Calculated properties

We ran rMS-RPBEl on ordered NaMg0.5Hg0.5F3 in R3 (R3 order with 50% unlike pairs) (remark: doubtful: it includes the strain energy of another functional's geometry) and found that its energy relative to the R3 order with 100% unlike pairs is 4.559 meV/atom.
We ran r2SCAN on KYIn2Cl6 in R3 (R3 order with 70% unlike pairs) (remark: doubtful: a label or description may not fit the structure that was computed) and found that its energy relative to the R3 order with 100% unlike pairs is 4.253 meV/atom.
When NaBi2TaO6 in R3 (R3 order with 50% unlike pairs) is calculated with HSEsol (remark: doubtful: it includes the strain energy of another functional's geometry), the energy relative to the R3 order with 100% unlike pairs is 29.92 meV/atom.
We ran SevenNet-0 (machine-learned potential) on Na2ScInCl6 in R3 (R3 order with 25% unlike pairs) and found that its energy relative to the R3 order with 100% unlike pairs is -3.867 meV/atom.